crystal & symmetry & case & functional & remark & result & lab value \\
\hline
CdHgSTe & P4/mmm & at 3 GPa & r2SCAN & - & volume 23.6 Å³ per atom & - \\
NaCl-type InTe & - & - & PBEsol & - & bulk modulus 49 GPa & bulk modulus = 69.7 GPa (6-coordinate) \\
zinc platinum fluoride ZnPtF$_6$ & R-3m & - & PBE0@PBE & - & calculated band gap 5.53 eV & - \\
tungsten titanium oxide WTiO$_4$ & Cmmm & biaxially strained by -2% in the (010) plane & PET-OMat-S (machine-learned potential) & doubtful: it relaxed to a cell whose proportions differ from the given one's by over 8% & energy relative to the unstrained cell 14.13 meV/atom; mean in-plane stress, positive in tension -10.48 GPa & - \\